Computed values

Within Meep, on r2SCAN+U with the gap of HSE06, AgRu2V3O12 (space group P-1) is found to have an extinction ratio of the wire grid at 248 nm of 22.4 dB and a WGP transmittance at 248 nm of 48 %.

Within r2SCAN+rVV10, AgSbTe2 (space group R-3m) is found to have a net spin moment of 0.00 μB per atom.